Formula  Case  Functional  Remark  Result
ZrAl3 on Ga2AsP(001)  -  r2SCAN with HSE06 band edges  this method failed its lab check  Schottky barrier height for electrons 1.15 eV; Schottky barrier height for holes 0.65 eV
C54-TiSi2(111)//Si(001) interface, Co on Ti site  1.12×10¹⁴ per cm²  r²SCAN  an idealized interface; this method failed its lab check  energy of an interstitial in bulk Si relative to the main interface site 2.48 eV; energy on the substitutional site in the first atomic layer of Si relative to the main interface site 0.02 eV; ΔE(X_Ti, layer 2 of C54-TiSi2), referenced to the main interface site 0.00 eV; energy relative to the main interface site for a dopant substituting for Ti in the 3rd atomic layer of C54-TiSi2 0.48 eV; substitutional impurity energy on the Ti site in bulk C54-TiSi2, relative to the main interface site 1.46 eV
C49 ZrSi2(010)/hexagonal YCuO2(10-10) interface  -  r2SCAN+rVV10  this method failed a lab check: work of separation  separation work 2.17 J m-2
L21 Co2FeAl(100)/zinc-blende ZnTe(100) interface  -  r2SCAN+rVV10  -  shortest interatomic distance across the interface 2.38 Å; interfacial dipole -1.47 eV